| crystal | symmetry | method | remark | E_f [eV per atom] |
|---|---|---|---|---|
| Mg1 O2 Zn1 | Pmn21 | SCAN | doubtful: it includes the strain energy of another functional's geometry | -2.31 |
| Si3 Sn1 | P3m1 | PW91 | doubtful: it includes the strain energy of another functional's geometry | 0.15 |
| Al1 B2 Ga1 P4 | P-42m | PBEsol | - | -0.22 |
| Al1 Ga1 In1 O6 Sc1 | R3 | r2SCAN | doubtful: it includes the strain energy of another functional's geometry | -2.71 |
| Al3 As1 Ga1 P1 Sb2 | Pm | PET-OMAD-S (machine-learned potential) | - | -0.26 |
| La2Pt3AuSn2Si2 | C2 | PBE | doubtful: it includes the strain energy of another functional's geometry | -0.77 |
| As1 Ga1 In1 P1 | Pmn21 | PBE | - | -0.29 |
| ZrS | P4/nmm | LDA | - | -1.75 |
| TiCuAl | P3m1 | PBEsol | doubtful: it includes the strain energy of another functional's geometry | -0.06 |
| Cu3Au-type MnNi3 | - | PBE | - | -0.12 |
| In2Ga3BN6 | P-6 | rev-vdW-DF2 | - | -0.03 |
| Al4 Ga1 Sb5 | R3m | r2SCAN | - | -0.26 |